Computed values

MgZr$_2$N (space group R3m) by rSCAN (remark: doubtful: it includes the strain energy of another functional's geometry) → ΔH$_f$ -1.0 eV per atom
B2NP (space group Pmc21), +3.6% biaxial strain in the (001) plane by PET-OMat-S (machine-learned potential) → lattice thermal conductivity (κ$_{xx}$ + κ$_{yy}$ + κ$_{zz}$)/3 at 300 K 28.86 W/(m K), directionally averaged lattice thermal conductivity at 300 K without isotope scattering 29.76 W/(m K)
MgZn$_4$HgSe$_4$Te$_2$ (space group Cm) by DFT-HSE06 → calculated VBM–CBM gap 1.7 eV
Cu2Ga2SeS3 (space group C2) by MS-B86bl → average electron effective mass 0.13 mₑ
Sr$_2$Ru$_4$Si$_3$Ge (space group Amm2) by DFT-PBEsol (remark: doubtful: it relaxed to a cell whose proportions differ from the given one's by over 8%) → calculated VBM–CBM gap 0.0 eV
Cs$_3$RbBr$_3$I (space group Amm2) by DFT-HSE06 → calculated VBM–CBM gap 5.0 eV
Cd2Zn2SeS3 (space group C2) by Stillinger-Weber (force field) (remark: without LO-TO splitting) → top zone-centre optical mode 445 cm^-1
HfIrPdIn (space group F-43m) by DFT-PBEsol → min. optical phonon freq. at Γ (imag. as negative) 96.19 cm^-1
PbZnSSe (space group P3m1) by DFT-PBEsol → average electron effective mass 0.18 mₑ
In$_3$Al$_2$P$_2$Sb$_3$ (space group R3m), uniaxial [1$\bar{1}$00] strain of -1.5% by DFT-r2SCAN → ⟨ε$_⊥$⟩ 0.425 %
AuTi₃N (space group Pm3̄m), +2% equibiaxial strain in (001) by DFT-r2SCAN → min. optical phonon freq. at Γ (imag. as negative) 125.0 cm^-1
CsKBi$_2$O$_4$ (space group C2) by DFT-r2SCAN → average electron effective mass 0.80 mₑ